Computed values

1. isolated neutral Be–Tl atom pair, collision: head-on, energy: CM frame, electronic state: lowest found: scalar-relativistic ωB97M-V (remark: not checked against measurements; lacks spin-orbit coupling, which matters here) distance of closest approach (at 1 eV) 1.945 Å, distance of closest approach (at 3 eV) 1.727 Å, distance of closest approach (at 10 eV) 1.413 Å, distance of closest approach (at 30 eV) 1.125 Å, distance of closest approach (at 100 eV) 0.843 Å, distance of closest approach (at 300 eV) 0.615 Å
2. an isolated pair of neutral Sc and Ru atoms, lowest electronic state found, head-on collision, by centre-of-mass energy: scalar-relativistic MP2 (remark: not checked against measurements; far from CCSD(T), as second order isn't enough) distance of closest approach (at 10 eV) 1.346 Å, distance of closest approach (at 30 eV) 1.208 Å
3. isolated neutral N–V atom pair, collision: head-on, energy: CM frame, electronic state: lowest found: scalar-relativistic MP2 (remark: not checked against measurements) distance of closest approach (at 1 eV) 1.174 Å, distance of closest approach (at 3 eV) 1.136 Å, distance of closest approach (at 10 eV) 1.042 Å, distance of closest approach (at 30 eV) 0.900 Å, distance of closest approach (at 100 eV) 0.715 Å, distance of closest approach (at 300 eV) 0.541 Å
4. an isolated pair of neutral Cl and Zn atoms, lowest electronic state found, head-on collision, by centre-of-mass energy: scalar-relativistic r2SCAN (remark: not checked against measurements) distance of closest approach (at 1000 eV) 0.4982 Å, distance of closest approach (at 3000 eV) 0.3309 Å
5. isolated neutral Ne–Mg atom pair, collision: head-on, energy: CM frame, electronic state: lowest found: scalar-relativistic LDA (remark: not checked against measurements) distance of closest approach (at 1000 eV) 0.3258 Å, distance of closest approach (at 3000 eV) 0.1942 Å
6. isolated neutral Ru–Xe atom pair, collision: head-on, energy: CM frame, electronic state: lowest found: scalar-relativistic ωB97M-V (remark: not checked against measurements) distance of closest approach (at 1 eV) 2.251 Å, distance of closest approach (at 3 eV) 2.047 Å, distance of closest approach (at 10 eV) 1.789 Å, distance of closest approach (at 30 eV) 1.530 Å, distance of closest approach (at 100 eV) 1.240 Å, distance of closest approach (at 300 eV) 0.979 Å
7. isolated neutral S–Zn atom pair, collision: head-on, energy: CM frame, electronic state: lowest found: scalar-relativistic PBE0 (remark: not checked against measurements) distance of closest approach (at 1000 eV) 0.4878 Å, distance of closest approach (at 3000 eV) 0.325 Å
8. isolated neutral Nb–Ir atom pair, collision: head-on, energy: CM frame, electronic state: lowest found: scalar-relativistic MP2 (remark: not checked against measurements) distance of closest approach (at 300 eV) 0.947 Å, distance of closest approach (at 1000 eV) 0.718 Å, distance of closest approach (at 3000 eV) 0.527 Å
9. an isolated pair of neutral Sc and Pb atoms, lowest electronic state found, head-on collision, by centre-of-mass energy: scalar-relativistic LDA (remark: not checked against measurements) distance of closest approach (at 300 eV) 0.890 Å, distance of closest approach (at 1000 eV) 0.648 Å, distance of closest approach (at 3000 eV) 0.4584 Å
10. isolated neutral Ti–Pb atom pair, collision: head-on, energy: CM frame, electronic state: lowest found: scalar-relativistic MP2 (remark: not checked against measurements; lacks spin-orbit coupling, which matters here; less sure, as one determinant describes the pair poorly) distance of closest approach (at 10 eV) 1.712 Å
11. an isolated pair of neutral C and Rb atoms, lowest electronic state found, head-on collision, by centre-of-mass energy: scalar-relativistic MP2 (remark: not checked against measurements) distance of closest approach (at 1000 eV) 0.390 Å, distance of closest approach (at 3000 eV) 0.2417 Å
12. isolated neutral Pd–Sb atom pair, collision: head-on, energy: CM frame, electronic state: lowest found: scalar-relativistic ωB97M-V (remark: not checked against measurements) distance of closest approach (at 1 eV) 1.994 Å, distance of closest approach (at 3 eV) 1.888 Å, distance of closest approach (at 10 eV) 1.703 Å, distance of closest approach (at 30 eV) 1.486 Å, distance of closest approach (at 100 eV) 1.224 Å, distance of closest approach (at 300 eV) 0.971 Å